DFT results

crystal & symmetry & system & theory & result \\
\hline
BaCuBSe3 & C2/m & - & DFT (PBEsol) & formation energy -0.71 eV/atom \\
Al3 As1 Ga1 Sb3 & #156 & neutral Sb-on-As antisite (SbAs), 32-atom host supercell, chemical potentials taken from the elemental phases & DFT (r2SCAN) & formation energy 0.27 eV \\